First-principles data

Crystal, Symmetry, System, Functional, Result
BiGa2OF7, "Imm2, #44", -, r2SCAN, bulk elastic modulus 68 GPa
titanium molybdenum cobalt germanide (TiMoCo2Ge2), "P-42c, #112", "(110) facet, spin-paired calculation", r2SCAN+rVV10, workfunction 4.52 eV